First-principles data

the reaction Rh(CH3)(PF3)2* + H* → Rh(PF3)2* + CH4* on Rh(100)
functional: harmonic transition-state theory on RPBE//rev-vdW-DF2
remark: a ligand is bound by another atom than usual; the barrier may be far too high, as the path may not begin at the reactant's lowest pose
300 °C reverse rate constant per site at unit coverages, log10(k/s⁻¹): 5.7